According to DFT-PBEsol, HfZrNbN3 (Imm2) has a density of states N(E) averaged over approximately EF ± 0.2 eV of 0.318 states/eV per atom.